Simulation summary

formula	case	method	remark	lower limit of log_10[R_uptake(Mo(110))/R_uptake(SiO2)] at 250 °C	lower limit of log_10[R_uptake(Mo(110))/R_uptake(SiO2)] at 350 °C	orders of magnitude by which uptake on Mo(110) is faster than on SiO2 at 250 °C, upper limit	orders of magnitude by which uptake on Mo(110) is faster than on SiO2 at 350 °C, upper limit
bare Mo(110) as against amorphous SiO2 with 4.1 × 10¹⁴ OH/cm²	initial uptake of tricarbonyl(trimethylenemethane)ruthenium after the inhibitor butanal (100 Pa; a layer with a one-molecule gap in each cell wherever it stays), precursor at 10 Pa	transition-state theory on r2SCAN+rVV10 (no better than guessing on published processes)	this method missed its lab check on sticking probabilities; first steps on ideal surfaces, not a film's selectivity; one patch of a glass that a learned potential made; the limits are for a further step that takes 1 s or no time; the reference surface relaxed to a lower form; the slab has a lower form; this approach missed its lab check on selectivity; uptake on Mo(110) is rough	-14.6	-12.5	-13.1	-9.2